Computed values

Calculations on Fe2PdNi in P4/mmm (+1.5% biaxial strain in the (001) plane) with vdW-DF-C09 yield a DOS near EF (about ±0.2 eV) of 0.641 states/eV per atom, a spin polarisation near the Fermi level of -51.98 % and a largest atomic spin magnetic moment of 2.798 μB. With DFT (PBE), we obtain for GeC in Cm (cell parameters taken from SiC) (remark: doubtful) a DOS near EF (about ±0.2 eV) of 0.166 states/eV per atom. Calculations on SnGe7Si2 in R3m ((0001) biaxial strain, ε = +0.75%) with GFN1-xTB (tight binding) yield a DOS near EF (about ±0.2 eV) of 0.063 states/eV per atom, a strain energy of 1.053 meV/atom and an average in-plane stress (tensile positive) of 0.921 GPa. Calculations on GeSi3C4 in Pmm2 with GFN1-xTB (tight binding) yield a DOS near EF (about ±0.2 eV) of 0.219 states/eV per atom.